Compound & System & Functional & Remark & Result \\
\hline
elementary step cyclo[CCH(O)CH2CH2CCHCH2CH2]* → cyclo[CCH(O)CH2CH2CCHCH2CH]* + H* on the Rh(111) surface & - & rev-vdW-DF2 & not checked against measurements & reaction energy with each species adsorbed separately -0.41 eV \\
elementary step CH2C* → CHC* + H* on the Si-terminated (011) surface of PtSi (axes b < a < c) & - & optB88-vdW//rev-vdW-DF2 & not checked against measurements; the surface itself rearranges & reaction energy with each species adsorbed separately -0.20 eV \\
reaction HI* + O* → OH* + I* on Al-terminated θ-CuAl2(001) & - & r²SCAN+rVV10//rev-vdW-DF2 & not checked against measurements & reaction energy with each species adsorbed separately -1.10 eV \\
clean Ru(0001) surface & reaction Hf(NO3)4 → HfN4O12* (with its ring open) at a full inhibitor layer of butanethiol (bound by BuSH → C4H9S* + ½ H2; 5.7 per nm²), 1.57 nm² cell & rev-vdW-DF2//r²SCAN+rVV10 & not checked against measurements; a product has no bond to the surface, and might desorb; the inhibitors move aside, over an unknown barrier & E(adsorbed products) − E(separated reactants) -0.65 eV \\
bare Cu(111) & reaction Ru(dmbd)(CO)3 → Ru(dmbd)(CO)2* + CO* (Ru(dmbd)(CO)3 = tricarbonyl(2,3-dimethylbutadiene)ruthenium) at a full inhibitor layer of butylphosphonic acid (bound by BuPO3H2 → PC4H10O3* + ½ H2; 5.4 per nm²), less one molecule per cell,, 1.48 nm² cell & rev-vdW-DF2//r²SCAN+rVV10 & not checked against measurements; the inhibitors move aside, over an unknown barrier; the reference layer relaxed to a lower form & E(adsorbed products) − E(separated reactants) 1.67 eV \\
reaction Mo(EtCp)* + O* → Mo(cyclo[C(CH2CH2)CHCHCHCH])* + OH* on Mo(110) & - & r²SCAN+rVV10//rev-vdW-DF2 & this method puts whole depositions too far uphill & reaction energy with each species adsorbed separately 0.62 eV \\
the reaction cyclo[CH(SiI3)CHCHCHCH]* → cyclo[CH(SiI2)CHCHCHCH]* + I* on Si-terminated hexagonal MoSi2(10-11) & - & r²SCAN+rVV10//rev-vdW-DF2 & not checked against measurements; the surface itself rearranges & reaction energy with each species adsorbed separately -1.30 eV \\
OH-terminated amorphous SiO2 (4.1 OH nm⁻²) & reaction [C2H3O2]* + Ru(acac)2(CO)2 → [C2H3O2]Ru(acac)2(CO)* + CO (Ru(acac)2(CO)2 = bis(acetylacetonato)dicarbonylruthenium) at a full inhibitor layer of acetic acid (bound by AcOH + OH* → C2H3O2* + H2O; 3.4 per nm²), less one molecule per cell,, 1.45 nm² cell & HSE06-D3(BJ)//r²SCAN+rVV10 & not checked against measurements; one patch of a glass that a learned potential made; the slab has a lower form & E(adsorbed products) − E(separated reactants) 0.25 eV \\
hydroxylated m-ZrO2(-111) with 4.5 bridging OH/nm² & reaction [C4H9S]* + Hf(NMe2)4 → NMe2* + [C4H9S]Hf(NMe2)3 (Hf(NMe2)4 = tetrakis(dimethylamido)hafnium) at a full inhibitor layer of butanethiol (bound by BuSH + OH* → C4H9S* + H2O; 3.0 per nm²), 1.33 nm² cell & ωB97M-V//r²SCAN+rVV10 & not checked against measurements & ΔE_rxn (separated reactants → separated products) 0.75 eV \\
loss of one H atom from adsorbed CH3N(CH)CH2CN(CH2)CH3 to the Co(0001) surface, leaving CH3N(CH)CH2CN(CH)CH3* and H* & - & RPBE//rev-vdW-DF2 & not checked against measurements & reaction energy with each species adsorbed separately -0.16 eV \\
H-covered Si(001)-2×1, calculated in a cell of four dimers & reaction H* + H* → H2(g) (recombinative desorption) at neighbouring atoms of two dimers in one row (Si-H and Si-H), 1.18 nm² cell & r²SCAN+rVV10 & not checked against measurements & net reaction energy to the desorbed, separated products 2.31 eV; reaction energy to the adsorbed products, before desorption 2.27 eV; energy cost of desorbing the gaseous product from the surface 0.04 eV \\
Ti(CH3)Cl3* → TiCl3* + CH3* step on the Al-terminated (110) facet of γ-TiAl & - & optB88-vdW//rev-vdW-DF2 & this method puts whole depositions too far uphill & reaction energy with each species adsorbed separately 0.41 eV \\
elementary step Ti(CH3)2* + H* → Ti(CH3)* + CH4* on C49-phase TiSi2(021) with Si termination (axis order a < c < b) & - & rev-vdW-DF2 & this method puts whole depositions too far uphill; a bond is so stretched that an adsorbate may be little more than its pieces & reaction energy with each species adsorbed separately -0.11 eV \\
bare TiN(100) & etch step Cl2(g) → 2 Cl (each on 1 Ti) (Cl2 breaking its Cl-Cl bond), 1.16 nm² cell & rev-vdW-DF2//r²SCAN+rVV10 & not checked against measurements & reaction energy with the separated reactants as the zero of energy -4.83 eV \\
amorphous Al2O3 with 7.2 OH per nm² & reaction MoCl5 → MoCl4* + Cl* at a full inhibitor layer of butylsilane (bound by SiH3(nBu) + H* → SiC4H11* + H2; 2.7 per nm²), less one molecule per cell,, 1.11 nm² cell & rev-vdW-DF2//r²SCAN+rVV10 & not checked against measurements; in the adsorbed product the ligand only bridges to the surface; one patch of a glass that a learned potential made; the slab has a lower form & E(adsorbed products) − E(separated reactants) -0.97 eV \\
loss of one H atom from adsorbed C2H6 to the Ir(211) surface, leaving C2H5* and H* & - & r²SCAN+rVV10//rev-vdW-DF2 & not checked against measurements & reaction energy with each species adsorbed separately -0.95 eV \\
elementary step COOH* → CO* + OH* on Si-terminated IrSi(011) (b < a < c setting) & - & RPBE//rev-vdW-DF2 & not checked against measurements & reaction energy with each species adsorbed separately -0.92 eV \\
the reaction HCHO* → HCO* + H* on Mo/N-terminated β-Mo2N(001) & - & RPBE//rev-vdW-DF2 & not checked against measurements & reaction energy with each species adsorbed separately -0.02 eV \\
reaction NH* + O* → OH* + N* on Si-terminated CoSi2(111) precovered with 16.1 Si per nm² & 1.12 nm² cell & optB88-vdW//rev-vdW-DF2 & not checked against measurements; the surface itself rearranges & reaction energy with each species adsorbed separately -0.37 eV \\
reaction Ni(CH3C(CH2)CH3)(tmeda)Cl* → Ni(tmeda)Cl* + CH3C(CH2)CH3* on Al/Ni-terminated NiAl(110) & tmeda: tetramethylethylenediamine & rev-vdW-DF2 & this method puts whole depositions too far uphill & reaction energy with each species adsorbed separately -1.10 eV \\
the reaction COOH* → CO2* + H* on Si-terminated TaSi2(10-12) & - & r²SCAN+rVV10//rev-vdW-DF2 & not checked against measurements; the surface itself rearranges & reaction energy with each species adsorbed separately -0.18 eV \\
native oxide of tungsten, modeled as amorphous WO3 with 4.1 OH per nm² & reaction O-H* + MoCp2H2 → O-MoH(C5H5)2* + H2 (MoCp2H2 = bis(cyclopentadienyl)dihydridomolybdenum), 1.46 nm² cell & optB88-vdW//r²SCAN+rVV10 & not checked against measurements; one patch of a glass that a learned potential made & ΔE_rxn (separated reactants → separated products) -1.30 eV \\